Simulation summary

Crystal; Symmetry; Case; Functional; Result
Sn₅AuMn₄; P4/mmm; -; BEEF-vdW; "near-E_F spin polarization -27.15 %; largest single-site spin moment (m_max) 2.969 Bohr magnetons"
MnTl₂SiS₄; I-42m; keeping the Tl₂MnSiSe₄ lattice; r²SCAN; CBM effective mass 0.35 mₑ
Lu₃As₂Se; P-3m1; -; SevenNet-l3i5 (machine-learned potential); E_form -1.58 eV/atom
ScLu₂O₂; I4/mmm; -; PBEsol; E_form -2.13 eV/atom
Zn₂Rh₄TiGe; P4/mmm; P4/mmm site ordering, fraction of unlike pairs = 100%; PBEsol; cell volume per atom 13.4 Å³/atom
Sn₄PdNiOs₂Ta₄; I-4; -; PBEsol; frequency of the lowest Γ-point optical mode (negative values denote imaginary frequencies) 90.90 cm-1
NbTaSc₂O₈; Pnc2; -; r²SCAN; "lattice parameter along the a axis 5.028 Å; unit-cell edge length b 4.534 Å; cell length c 12.20 Å; mass density 5.875 g/cm3; nearest-neighbor distance averaged over all atoms 1.967 Å; min. Nb–1NN distance 1.891 Å"
TiZr₂HfN₂; Pm; -; SevenNet-l3i5 (machine-learned potential); E_form -1.27 eV/atom